Task: estimate the PBE result for Ti<sub>2</sub>BO<sub>4</sub> (space group Fd-3m).
Answer: net moment 0.00 μB/atom